formula  space group  lab value  method  remark  formation energy [eV per atom]
cuprite dicopper oxide  -  formation enthalpy -169 kJ/mol (298 K)  PBE  doubtful: it includes the strain energy of another functional's geometry  -0.35
MgNi2Sn  Fm-3m  -  PBE  -  -0.28
Ni-Ag-In compound NiAgIn3  P3m1  -  PBEsol  doubtful: it includes the strain energy of another functional's geometry  -0.07
Al3InGa4As8  R3m  -  PBE  doubtful: it includes the strain energy of another functional's geometry  -0.37
orthorhombic Ti3Sn  -  -  PET-MAD-S 1.6 (machine-learned potential)  -  -0.33
CaZnF4 (calcium zinc fluoride)  Cmmm  -  PET-MAD-S 1.6 (machine-learned potential)  -  -3.37
SnSi2Ge3  Cm  -  r²SCAN  -  0.07
TaVP2O10  Cm  -  MS2  doubtful: it includes the strain energy of another functional's geometry  -2.42
Sc2GaN3 (scandium gallium nitride)  Cmc2_1  -  SevenNet-l3i5 (machine-learned potential)  doubtful  -1.28
Bi4Sb2Te9  C2/m  -  r²SCAN+D3(BJ)  -  -0.22
AlIn3P2AsSb  Pm  -  r²SCAN  -  -0.34
Al4P3Sb  Amm2  -  PBEsol  -  -0.40
Au-Sn compound AuSn2  Fm-3m  AuSn2 (Pbca): formation enthalpy -10.14 kcal/mol, or -0.1466 eV/atom (298.15 K)  PBEsol  -  -0.15
Nb4NiSi  P4/mcc  -  SevenNet-0 (machine-learned potential)  -  -0.37
HfZrTiGeO8  I-4  -  PBEsol  -  -3.06
InGaO3 (indium gallium oxide)  R3c  -  LDA  -  -2.03